formula, space group, system, theory, result
Al3 P1 S2 Se1, "Cm, No. 8", -, r2SCAN+rVV10, average electron effective mass 0.43 mₑ
Al2 La1 Lu1 O6, "P-3m1, No. 164", P = 15 GPa, hybrid DFT (HSE06), computed smallest valence-to-conduction band gap at the same k-point 5.873 eV
K4CuAgSbBi, Cm, +0.5% uniaxial strain along [001], evGW@r2SCAN, computed E_g 1.97 eV
Ni2 Pt1 Si1, "I-4m2, No. 119", -, DFT (PBEsol), N(E) within ~0.2 eV of E_F 0.654 states/eV per atom; ⟨v_F⟩ 3.671 10⁵ m/s
Ca1 O6 Pb1 Ti2, "Amm2, No. 38", -, mBJ, average electron effective mass 1.03 mₑ
Co1 Mg1 Mn1 Pt1, "P-42m, No. 111", (100) in-plane biaxial strain of +1%, r2SCAN+rVV10, N(E) within ~0.4 eV of E_F 0.626 states/eV per atom; electron spin polarization in an energy window around E_F -38.64 %; highest spin magnetic moment among all atomic sites 3.748 μB
Ge2 Pt2 Y1, "P4/nmm, No. 129", P = 12 GPa, DFT (PBEsol), volume strain ε_V -7.526 %
Bi2 Mg1 O4, "C2/m, No. 12", -, SevenNet-l3i5 (machine-learned potential), mean atomic volume 14.7 Å³/atom